Calculated properties

When VN3S2Cl2 (#2) is calculated with r2SCAN+rVV10, the E_f is -0.40 eV per atom.
When Ca2ZrGeN4 (#82) is calculated with HSE06, the calculated E_gap is 3.89 eV.
When Ba2PbO (#140) is calculated with PBE, the E_f is -1.56 eV per atom.
We ran r2SCAN+U+rVV10 on FeNBr2 (#5) and found that its mass per unit volume is 3.92 g/cm3 and its signed distance to the hull of all other phases (positive above) is 42 meV per atom.